Calculated properties

formula  space group  system  theory  remark  result
gaseous SbOBr3  -  name: tribromooxoantimony  binary-encounter-Bethe (BEB) theory on Hartree-Fock orbitals with an ωB97M-V threshold  not checked against measurements  total EI cross section (12 eV) 0.376 Å²; total EI cross section (15 eV) 2.32 Å²
second intermediate in the aqueous cleavage of the Si-Si bond of SiH(OSiH3)2-SiH3 (a cluster model of silicon's native oxide) by NH2O⁻  -  3 further explicit waters, etchant at 1 mol/L, associative path; at this point: with the bond broken and a new group on the center  B3LYP-D4/C-PCM  -  Si–Si_LG distance (LG: leaving group) 4.334 Å
clean tantalum (110) surface  -  ordered monolayer of the phosphonic acid C8H19O3P (R-PO(OH)2 → RPO3* + H2, R = octyl), grafting density 3.72 molecules/nm², 2 per simulation cell  r2SCAN+rVV10 on rev-vdW-DF2 geometries  not checked against measurements  SAM formation energy per molecule vs the unfunctionalized surface and gas-phase precursor (negative if exothermic) -5.00 eV; φ (uncoated substrate) 5.01 eV
the reaction TiI4* → TiI3* + I* on Al-terminated Al3Ti(110) precovered with 17.1 Al per nm²  -  1.4 nm² cell  rev-vdW-DF2  this method missed its lab check on clean surfaces' barriers; the saddle has no imaginary mode on a rigid slab  transition-state level on the energy profile, with the gas-phase reactant as zero -1.74 eV; transition-state destabilisation relative to the clean surface, both energies referenced to the gas (positive = less stable) 0.61 eV
loss of one H atom from adsorbed Ir(CH₂CHCH₂)(CO)₃ to the Ir(111) surface, leaving Ir(CH₂CHCH)(CO)₃* and H*, at an oxygen precoverage of 7.4 atoms per nm²  -  lateral cell area: 1.61 nm²  RPBE//rev-vdW-DF2  the barrier may be far too high, as the path may not begin at the reactant's lowest pose  transition-state level on the energy profile, with the gas-phase reactant as zero 1.39 eV
acid dissociation [Mg(C₂HO₄)(H₂O)₄]⁺ ⇌ [Mg(C₂O₄)(H₂O)₄] + H⁺ in water  -  ligand, in any protonation state: oxalate  PBE0-D3(BJ)/SMD//B3LYP-D4 with 12 explicit outer waters  the same calculation in ωB97M-V/SMD missed its lab check; the method's mean absolute error on like measurements is 2.2 log units  pKa value at 25 °C -1.1
initially bare α-MoO3(010), after replacing 3.1 O per nm² by S  -  reaction O(surface) + H2S(g) → S(surface) + H2O(g), A = 1.29 nm² per surface cell  RPBE//r2SCAN+rVV10  not checked against measurements; the slab may be too thin  mean energy of reaction for building up this coverage from zero 0.06 eV; average reaction energy from 1.5 per nm² to this coverage 0.07 eV
wurtzite GaN  P63mc  P on N's site next to interstitial N, charge 0, spin 1/2, about Cs symmetry, nucleus: P with 1 N at 1.61 Å and 4 Ga at 2.17 to 2.67 Å, part of the defect and with the most spin  DD-PBE0 on HSE06 geometries  the isotropic part lacks core polarization  isotropic ³¹P hyperfine coupling constant 127 MHz; anisotropic part of the ³¹P hyperfine tensor, (A∥ − a_iso)/2 218 MHz
amorphous oxide with a metal composition of In:Ga:Zn = 2:3:1  -  Ga atom (bonded to 4 O; 3.50 Å from the defect) at interstitial H (charge -1; as a hydroxyl; nearest metals In at 2.3 Å, Ga at 2.5 Å, Ga at 2.6 Å, Ga at 2.7 Å and Zn at 3.0 Å)  r²SCAN  such values missed their lab check; a learned potential made the glass; metals trap two of the electrons, and in HSE06 such forms are almost never as stable as charge +1; includes a lasting rearrangement of the glass; the sign means little, as η is near 1  ⁷¹Ga QCC (C_Q) -19.4 MHz; quadrupolar asymmetry 0.98
amorphous oxide with a metal composition of In:Ga:Zn = 2:1:2  -  O atom (bonded to 1 Ga and 3 Zn; 3.40 Å from the defect) at an O vacancy holding one H (charge -1; as H on metal; the missing O was bonded to 2 In and 2 Zn; nearest metals In at 2.0 Å, Zn at 2.0 Å, In at 2.1 Å, Zn at 2.3 Å and Ga at 3.4 Å)  r²SCAN  not checked against measurements; a learned potential made the glass; it may ionize in a larger cell; metals trap two of the electrons, and in HSE06 such forms are almost never as stable as charge +1; without the cell's charged background, about 0.2 eV higher per unit of positive charge; with the core hole its sign may differ  initial-state chemical shift of the O 1s binding energy from its mean in the defect-free film -0.16 eV; initial-state O 1s core-level binding energy shift relative to the same atom in the defect-free structure -0.01 eV
aqueous conversion of [La(C10H12N2O8)(H2O)3]⁻ (roughly capped square antiprismatic, singlet, ligand bound by 2 amine N and 4 carboxyl O) to [La(C10H12N2O8)]⁻ (octahedral, singlet, ligand bound by 2 amine N and 4 carboxyl O)  -  balanced by liquid water; ligand, in any protonation state: ethylenediaminetetraacetate  LC-ωPBE-D3(BJ)/SMD//B3LYP-D4 with no outer waters  not checked against measurements  standard Gibbs energy change at 25 °C -20.4 kJ/mol
zincblende InP  -  Ga atom occupying a P lattice site, charge +3, spin 1/2, about Cs symmetry, nucleus: In with 4 P at 2.54 to 2.58 Å, 6.51 Å from the atom with the most spin, mean of 2 alike  HSE  this charge is never the stable one  Voronoi spin population of the atom 0.007 electrons; net s-electron spin within the atom's projector augmented-wave sphere 0.001 electrons; l = 1 component of the spin population in the atom's PAW sphere 0.006 electrons; integrated d spin density inside the atomic PAW sphere 0.003 electrons
amorphous Ga-Zn oxide (Ga:Zn = 1:1)  -  Zn atom (with a share of the trapped electrons; neighbours O at 2.00, 2.08 and 2.24 Å; nearest metal Zn at 2.42 Å; 2.84 Å from the defect) at an O vacancy holding one H (charge -1; as H on metal; the missing O was bonded to 1 Ga and 2 Zn; nearest metals Ga at 1.7 Å, Zn at 2.0 Å, Zn at 2.3 Å, Zn at 2.8 Å and Ga at 3.6 Å)  r²SCAN  a learned potential made the glass; it may ionize in a larger cell; metals trap two of the electrons  defect-induced increase in the s-electron population of the atom's sphere 0.10
nitrogen vacancy with an added fluorine atom near the interface of Al₂O₃ deposited on Al₀.₂₅Ga₀.₇₅N(0001)  -  interface 1 (Al₂O₃ on Ga-polar Al₀.₂₅Ga₀.₇₅N(0001)), 4.0 Å into the Al₀.₂₅Ga₀.₇₅N  HISS  one site in one model; the same calculation in HSE06 missed its lab check  ε(+2/0) − E_VBM, Al₀.₂₅Ga₀.₇₅N 2.98 eV
low-density amorphous InGaZnO₄ (4.75 g/cm³)  -  O atom (neighbours Ga at 1.82 Å (which has 4 O), Ga at 1.88 Å (4 O), In at 2.22 Å (4 O); 4.44 Å from the defect) at interstitial H (charge 0; as a hydroxyl; nearest metals Ga at 2.4 Å, Zn at 2.6 Å, In at 2.7 Å, Ga at 3.2 Å and Zn at 3.2 Å)  HSE06 on r2SCAN geometries  a learned potential made the glass; it may ionize in a larger cell  s-channel spin population in the atom's projector augmented-wave sphere 0.009 electrons; p contribution to the atom's net spin in its projector augmented-wave (PAW) sphere 0.030 electrons
sigma-5 (310)[001] symmetric tilt grain boundary in fcc Cu with Re impurity  -  substituted for Cu where the boundary is most open, one solute atom per 0.81 nm² of grain boundary  r²SCAN  this method missed its lab check  impurity segregation energy with respect to the substitutional position in bulk Cu (negative = attractive) -0.39 eV
bare Al(111) surface  -  N atom (in NH; bonded to H, and to 3 Al of the surface) of the adsorbed product of the step NH2* → NH* + H* (earlier: NH2 is adsorbed alone), at a coverage of 0.91/nm²  PBEsol ΔSCF on r2SCAN+rVV10 geometries  its lab check passed, but had no case like this; the product may have lower forms  N 1s BE (vs. E_F, one-point calibration to experiment) 397.65 eV
amorphous Ga₂O₃  -  O atom (bonded to 3 Ga at 1.85 to 1.93 Å) (the higher in coupling of 2 such), pristine structure from quench run 6  r2SCAN with semicore states  such values missed their lab check; a learned potential made the glass  nuclear quadrupole coupling constant C_Q of ¹⁷O 5.15 MHz
6-layer stack of BN in Ab Bc Ca Ab Bc Ab stacking  -  site order: bottom to top, uppercase = anion  r2SCAN+rVV10  not checked against measurements  E_VBM(K) − E_vac (top side) -5.720 eV; contribution of layer 1 from the bottom to the valence band maximum 100 %; contribution of layer 2 from the bottom to the valence band maximum 0.00 %; contribution of layer 3 from the bottom to the valence band maximum 0.00 %; contribution of layer 4 from the bottom to the valence band maximum 0.00 %; contribution of layer 5 from the bottom to the valence band maximum 0.00 %
reaction Ti(CH3NCH2)(N(CH3)2)Cl2* → Ti(N(CH3)2)Cl2* + CH3NCH2* on Si-terminated C49-TiSi2(021) (axes a < c < b)  -  -  r2SCAN+rVV10//rev-vdW-DF2  the same calculation in rev-vdW-DF2 missed its lab check  activation energy (E_a) relative to the adsorbed reactant state 0.77 eV
an O vacancy in amorphous Al-Sn-Zn oxide (Al:Sn:Zn = 1:2:4)  -  12 sampled sites that can trap electrons, Fermi level at the conduction band minimum  DD-PBE0  a learned potential made the glass; not checked against measurements  percentage of sites whose stable charge state is 0 100 %
Nb2N  P-31m  V migration by the interstitial mechanism  RPBE on r2SCAN geometries  not checked against measurements  barrier to migration parallel to the (001) plane 0.40 eV; upper limit on the migration energy for diffusion in all three dimensions 0.56 eV; formation energy of the highest transition state for V migration, referenced to bulk V 6.04 eV; true interstitial energy above the ground-state configuration on a host lattice site 0.00 eV; migration barrier for purely interstitial diffusion, without occupying a host lattice site 0.40 eV
the reaction MoOCl4* → MoCl4* + O* on Mo(321) precovered with 10.8 NH per nm²  -  1.11 nm² cell  harmonic transition-state theory on optB88-vdW//rev-vdW-DF2  the same calculation in rev-vdW-DF2 missed its lab check on clean surfaces' barriers; the layer rearranges into a higher form than its reference, and a lower one may exist; a pose with a barely broken bond is lower; an adsorbed state may be short-lived; only an estimate, as no saddle converged; may be too fast, as any rise to the separated fragments isn't counted  decadic logarithm of the forward rate coefficient in s⁻¹ at 200 °C 6.1; decadic logarithm of the forward rate coefficient in s⁻¹ at 300 °C 7.3; decadic logarithm of the forward rate coefficient in s⁻¹ at 400 °C 8.1
alpha-O₂Te  No. 92  interstitial Zn  r²SCAN  -  d_min(Zn–O), q = -2 1.93 Å